{"compound": "metallic rhodium", "system": "neutral B interstitial (B_i), 27 atoms/cell", "method": "r2SCAN meta-GGA", "maximum atomic displacement in the host lattice [Å]": 0.123}
{"compound": "VSnS2Se2", "space_group": "C2/m", "system": "isolated sheet, 2-layer stack", "method": "GGA-PBE", "N(E) within ~0.2 eV of EF [states/eV per atom]": 0.495, "spin polarization P close to the Fermi level [%]": 54.76, "maximum site-projected spin moment [Bohr magnetons]": 0.951}
{"compound": "NiTe", "system": "(10-10) film, about 10 Å thick, with S for the outermost Te", "method": "DFT-LDA", "E_vac − EF [eV]": 5.55}
{"compound": "aluminum nitride", "system": "isolated sheet", "method": "GGA-PBEsol", "E_vac − E_VBM [eV]": 5.42}
{"compound": "gamma-molybdenum monocarbide(11-20) surface", "system": "8.7 Å slab", "method": "GGA-PBEsol", "E_vac − EF [eV]": 4.34, "measured": "MoC (phase not stated): work function 3.8 eV"}
{"compound": "KTlI2", "space_group": "P4/mmm", "system": "(110) surface, 9.2 Å film", "method": "GGA-PBE", "calculated band-gap energy [eV]": 2.36}
{"compound": "BaSrZrTiO6", "space_group": "Pmmm", "method": "MACE-MPA-0+D3(BJ) (machine-learned potential)", "remark": "doubtful: the cell and its end members may not have kept one structure", "mixing energy relative to Ba2ZrTiO6 and Sr2ZrTiO6 in the P4/mmm structure [meV per atom]": 2.575}
{"compound": "W2MoGeSi5", "space_group": "I4mm", "system": "neutral Si vacancy (V_Si) (site 2 of 5), vs. pure elements, 36 atoms/cell", "method": "r2SCAN meta-GGA", "remark": "doubtful: it includes the strain energy of another functional's geometry", "formation energy E_f [eV]": 1.91}
{"compound": "Ru2N(11-20) surface", "space_group": "R-3m", "system": "6.9 Å slab", "method": "GGA-PBE", "surface energy σ [J/m²]": 1.14}
{"compound": "Hf2Zr2C3N", "space_group": "R-3m", "system": "neutral N interstitial, 32-atom cell", "method": "GGA-PBE", "N(E) within ~0.4 eV of EF [states/eV per atom]": 0.162}
{"compound": "Ni3Sn-type lanthanum trialuminide", "method": "GGA-PBEsol", "theoretical density [g/cm^3]": 4.212, "average nearest-neighbor distance ⟨dNN⟩ [Å]": 2.872, "cell parameter a [Å]": 6.611, "lattice constant c [Å]": 4.580, "mean interatomic distance between lanthanum and its 12 nearest neighbouring atoms [Å]": 3.255, "measured": "density 4.12 g/cm³ (X-ray density), a = 6.667, c = 4.616 Å (Ni3Sn type, X-ray powder diffraction)"}
{"compound": "ZrTi2N3", "space_group": "I4/mmm", "system": "substitutional Nb on the Ti site (Nb_Ti), 1 out of 10", "method": "GGA-PBE", "substitutional energy [eV]": 1.23}
{"compound": "Mg14AlBi", "space_group": "P-6m2", "system": "neutral Mg vacancy (V_Mg) (next to 2 Al and 10 Mg), vs. pure elements, 32 atoms/cell", "method": "PBE+D3(BJ)", "remark": "doubtful: it includes the strain energy of another functional's geometry", "formation energy E_f [eV]": 0.97}
{"compound": "Ca3AsPO8", "space_group": "R3m", "method": "DFT-LDA", "remark": "doubtful: it includes the strain energy of another functional's geometry", "ΔHf [eV atom⁻¹]": -2.85}
{"compound": "Li2MnN2", "space_group": "P-3m1", "method": "GGA-PBEsol", "maximum site-projected spin moment [Bohr magnetons]": 2.491}
{"compound": "copper monoselenide", "system": "(110)-oriented film, thickness ~8 Å, Te replacing the outermost Se atoms", "method": "GGA-PBEsol", "N(E) within ~0.2 eV of EF [states/eV per atom]": 1.049}